DFT results

| Crystal | Space group | Case | Method | Result |
|---|---|---|---|---|
| ordered Pd2In0.5Al0.5 | P4/nmm | - | r2SCAN+rVV10 | magnetic moment 0.00 μB per atom |
| BeSnAsP | Cc | (10-1) surface | r²SCAN | surface energy 0.95 J/m² |
| ScZr4N4 | I4/m | - | r²SCAN | density 6.41 g/cm³; energy above competing phases 44 meV/atom; cohesive energy 6.88 eV/atom; states at Fermi level 0.37 per eV per atom |
| LaGaSb2 | C222_1 | - | r2SCAN+rVV10 | formation energy -0.83 eV per atom |